DFT results

MnGe2O6 (C2/c) by r2SCAN+U shifted to the HSE06 gap → RI at 589 nm (along b) 2.09, refractive index at 589 nm nearly normal to the ab plane 2.11, real part of the refractive index at 589 nm with the electric field 7° off the a axis 2.13
monoclinic SrW2O6 (C2/m) by r2SCAN+U shifted to the HSE06 gap → n at 589 nm along the indicatrix axis 14° from the crystallographic c axis 2.00, RI at 589 nm (along b) 2.54, real part of the refractive index at 589 nm with the electric field 16° off the a axis 2.98
monoclinic AgZrTeO6 (C2/c) by r2SCAN shifted to the HSE06 gap → RI at 589 nm (along b) 2.33, n at 589 nm along the indicatrix axis 42° from the crystallographic c axis 2.46, real part of the refractive index at 589 nm with the electric field 44° off the a axis 4.08
orthorhombic TlIn4Br5 (Immm) by r2SCAN+rVV10 shifted to the HSE06 gap → n_a(589 nm) 2.70, RI at 589 nm (along b) 2.71, n_c(589 nm) 2.70
trigonal Cs3RbMg2Br8 (P-3m1) by r2SCAN+rVV10 shifted to the HSE06 gap → ordinary index n_o at 589 nm (E ⊥ c) 1.65, n_c(589 nm) 1.68
monoclinic C6H4Cu2N4S2 (P2_1/c) by r2SCAN+rVV10 shifted to the HSE06 gap → n_c(589 nm) 2.12, RI at 589 nm (along b) 2.27, refractive index n at 589 nm for polarisation normal to (100) 2.51
monoclinic Hg3PaSe2F6 (C2/m) by r2SCAN+rVV10 shifted to the HSE06 gap → n at 589 nm along the indicatrix axis 8° from the crystallographic c axis 2.21, RI at 589 nm (along b) 2.41, refractive index at 589 nm nearly normal to the bc plane 2.82
monoclinic BaBiZnF7 (P2_1/c) by r2SCAN shifted to the HSE06 gap → real part of the refractive index at 589 nm with the electric field 21° off the a axis 1.64, n at 589 nm along the indicatrix axis 25° from the crystallographic c axis 1.66, RI at 589 nm (along b) 1.67
triclinic C9H7FO4 (P-1) by r2SCAN+rVV10 shifted to the HSE06 gap → RI at 589 nm (vibration direction 33° from b) 1.47, n at 589 nm along the indicatrix axis 32° from the crystallographic c axis 1.87, real part of the refractive index at 589 nm with the electric field 44° off the a axis 1.99
trigonal Sn2GeBr6 (P-3m1) by r2SCAN+rVV10 shifted to the HSE06 gap → ordinary index n_o at 589 nm (E ⊥ c) 2.52, n_c(589 nm) 2.45
SnTc2F8 (C2/m) by r2SCAN+rVV10 shifted to the HSE06 gap → real part of the refractive index at 589 nm with the electric field 6° off the a axis 1.89, RI at 589 nm (along b) 1.92, refractive index at 589 nm nearly normal to the ab plane 2.43
triclinic KIr(HF2)F4 (P1) by r2SCAN shifted to the HSE06 gap → n at 589 nm along the indicatrix axis 51° from the crystallographic c axis 1.49, real part of the refractive index at 589 nm with the electric field 22° off the a axis 1.60, n at 589 nm along the indicatrix axis 40° from the crystallographic c axis 1.61
Mn2V2O7 (P21/c) by r2SCAN+U shifted to the HSE06 gap → n at 589 nm along the indicatrix axis 17° from the crystallographic c axis 2.39, RI at 589 nm (along b) 2.40, real part of the refractive index at 589 nm with the electric field 24° off the a axis 2.52
KBiMn2Cl8 (P-1) by r2SCAN+U+rVV10 shifted to the HSE06 gap → RI at 589 nm (vibration direction 43° from b) 1.92, n at 589 nm along the indicatrix axis 33° from the crystallographic c axis 1.95, RI at 589 nm (vibration direction 48° from b) 1.97
triclinic C12H9Cl2N3O4 (P-1) by r2SCAN+rVV10 shifted to the HSE06 gap → n at 589 nm along the indicatrix axis 25° from the crystallographic c axis 1.50, RI at 589 nm (vibration direction 24° from b) 2.00, real part of the refractive index at 589 nm with the electric field 51° off the a axis 2.03
monoclinic CsVF5 (C2/c) by r2SCAN+U shifted to the HSE06 gap → n_c(589 nm) 1.53, refractive index n at 589 nm for polarisation normal to (100) 1.57, RI at 589 nm (along b) 1.57
monoclinic C6H7BrO4 (P2_1) by r2SCAN+rVV10 shifted to the HSE06 gap → RI at 589 nm (along b) 1.65, real part of the refractive index at 589 nm with the electric field 37° off the a axis 1.68, n at 589 nm along the indicatrix axis 25° from the crystallographic c axis 1.72
C6H12CoN8O8 (P-1) by r2SCAN+rVV10 shifted to the HSE06 gap → real part of the refractive index at 589 nm with the electric field 27° off the a axis 1.45, RI at 589 nm (vibration direction 13° from b) 1.70, n at 589 nm along the indicatrix axis 43° from the crystallographic c axis 1.94
orthorhombic Na2TeO4 (Pbcn) by r2SCAN shifted to the HSE06 gap → n_a(589 nm) 1.71, RI at 589 nm (along b) 1.77, n_c(589 nm) 1.80
K2CrH5 (P4/mmm) by r2SCAN shifted to the HSE06 gap → ordinary index n_o at 589 nm (E ⊥ c) 1.68, n_c(589 nm) 1.70
C13H18N2O5 (P21) by r2SCAN+rVV10 shifted to the HSE06 gap → real part of the refractive index at 589 nm with the electric field 48° off the a axis 1.58, RI at 589 nm (along b) 1.71, n at 589 nm along the indicatrix axis 32° from the crystallographic c axis 1.77
LiFeInF6 (P42nm) by r2SCAN+U shifted to the HSE06 gap → ordinary index n_o at 589 nm (E ⊥ c) 1.51, n_c(589 nm) 1.54
tetragonal TlInTe2 (I4/mcm) by r2SCAN+rVV10 shifted to the HSE06 gap → ordinary index n_o at 589 nm (E ⊥ c) 4.04, n_c(589 nm) 4.43
monoclinic KAgSrCl4 (P2_1/m) by r2SCAN+rVV10 shifted to the HSE06 gap → RI at 589 nm (along b) 1.71, n at 589 nm along the indicatrix axis 39° from the crystallographic c axis 1.74, real part of the refractive index at 589 nm with the electric field 20° off the a axis 1.76
triclinic Na2CuAuF8 (P-1) by r2SCAN shifted to the HSE06 gap → n at 589 nm along the indicatrix axis 47° from the crystallographic c axis 1.41, real part of the refractive index at 589 nm with the electric field 38° off the a axis 1.70, RI at 589 nm (vibration direction 45° from b) 1.72
trigonal LiTlZrCl6 (P-31c) by r2SCAN+rVV10 shifted to the HSE06 gap → ordinary index n_o at 589 nm (E ⊥ c) 1.92, n_c(589 nm) 1.96
HoCoO3 (Pnma) by r2SCAN+U shifted to the HSE06 gap → n_a(589 nm) 2.50, RI at 589 nm (along b) 2.44, n_c(589 nm) 2.44
monoclinic RbKFe2Cl8 (C2/m) by r2SCAN+U+rVV10 shifted to the HSE06 gap → n_a(589 nm) 1.72, RI at 589 nm (along b) 1.74, n_c(589 nm) 1.77
rhombohedral GdH2Br (R-3m) by r2SCAN+rVV10 shifted to the HSE06 gap → ordinary index n_o at 589 nm (E ⊥ c) 2.39, n_c(589 nm) 2.22
KNaScF5 (C2/c) by r2SCAN shifted to the HSE06 gap → n_c(589 nm) 1.38, RI at 589 nm (along b) 1.40, refractive index n at 589 nm for polarisation normal to (100) 1.41
triclinic Li3Y2MnS6 (P-1) by r2SCAN shifted to the HSE06 gap → real part of the refractive index at 589 nm with the electric field 57° off the a axis 2.40, n at 589 nm along the indicatrix axis 42° from the crystallographic c axis 2.73, RI at 589 nm (vibration direction 32° from b) 2.90
alpha-ZnC2O4·2H2O by r2SCAN+rVV10 shifted to the HSE06 gap → real part of the refractive index at 589 nm with the electric field 3° off the a axis 1.49, refractive index at 589 nm nearly normal to the ab plane 1.61, RI at 589 nm (along b) 1.76